## wurtzite mercury telluride
r²SCAN results
remark: doubtful: it includes the strain energy of another functional's geometry
energy of formation: -0.18 eV per atom
experiment: HgTe (F-43m): formation enthalpy -7.6 kcal/mol (298 K)

## tetragonal NbRuAl2 in I-4m2
GGA-PBEsol results
energy of formation: -0.35 eV per atom